Within r²SCAN, the (100) face of Ti2WSi2 (space group #127) (t_film = 9.7 Å) is found to have a work function of 4.32 eV.

The (001) face of Nb3MoRu (space group #63) (t_film = 9.0 Å) was studied in vdW-DF-cx, where its work function equals 4.06 eV.

The (001) face of Ti2MoGe2Si4 (space group #21) (t_film = 19.6 Å) was studied in HSEsol, where its work function equals 3.75 eV.

Within EV93, the (100) face of CaMg2Cu4 (space group #140) (t_film = 7.7 Å) is found to have a work function of 3.48 eV.

Within GGA-PBEsol, a (110) film of Ta2AuAl (about 8 Å thick, with indium in place of the outermost aluminum) is found to have a work function of 4.54 eV.

Within MS1, the (100) face of BaIrCu (space group #12) (t_film = 21.2 Å) is found to have a work function of 2.31 eV.

A (100) film of ScGeO (~7 Å thick, indexed on the ordered crystal's axes, outermost Sc replaced by La) was studied in r²SCAN (remark: doubtful), where its work function equals 2.26 eV.

Within HSE06, the (001) face of Mg2Ga2Al3 (space group #12) (t_film = 13.3 Å) is found to have a work function of 4.18 eV.

The (010) face of Sr5Si4 (space group #12) (t_film = 4.8 Å) was studied in LDA, where its work function equals 0.96 eV.

Within GGA-PBEsol, the (100) face of Ru2PtAl3 (space group #65) (t_film = 8.4 Å) is found to have a work function of 4.92 eV.

A sheet of Ga2S2Te (space group R-3m) (2 layers) was studied in HSE06+D3(BJ), where its work function equals 5.40 eV.

Within GGA-PBEsol, a (001) film of HfAg (about 13 Å thick, with titanium in place of the outermost hafnium) is found to have a work function of 3.77 eV.

The (11-20) face of ScNbN2 (space group #194) (t_film = 6.1 Å) was studied in r²SCAN, where its work function equals 3.21 eV.

A (001) film of ordered LaP0.8As0.2 (~11 Å slab cut parallel to {110} of the cubic parent structure, with Sc occupying the outermost La sites) was studied in mTASK, where its work function equals 4.00 eV.

Within r²SCAN, the (10-10) surface of Y2ZrRh3 (space group P-3m1) (16.3 Å film) is found to have a work function of 2.91 eV.

The (010) surface of Cs2PdAuO4 (space group Amm2) (10.4 Å film) was studied in BLYP, where its work function equals 3.14 eV.

Within LDA, a sheet of Ag2RhBr6 (space group P-31m) (2 layers) (remark: doubtful) is found to have a work function of 6.29 eV.

A (110) film of Zr3Ag5 (about 7 Å thick, with Au for the outermost Ag) was studied in r²SCAN, where its work function equals 4.26 eV.

The (11-20) face of SrCaPtAl (space group #160) (t_film = 8.6 Å) was studied in TM, where its work function equals 3.18 eV.

Within r²SCAN, the (100) face of AuSnSb2 (space group #65) (t_film = 11.8 Å) is found to have a work function of 4.13 eV.

The (010) surface of Fe4Pd3Ni (space group C2/m) (4.1 Å film) was studied in GGA-PBEsol, where its work function equals 4.53 eV.

A (001) film of Au2SnBi (about 8 Å thick ({10-10} on the underlying hexagonal axes), with Sb for the outermost Bi) was studied in r²SCAN, where its work function equals 4.91 eV.

Within vdW-DF2, the (100) face of FePt (space group #12) (t_film = 17.3 Å) is found to have a work function of 5.02 eV.

Within HSE06, the (010) face of MnCoB2 (space group #26) (t_film = 7.9 Å) (remark: doubtful: the cells may be in different spin or electronic states, so their differences needn't come from the stated change) is found to have a work function of 4.10 eV.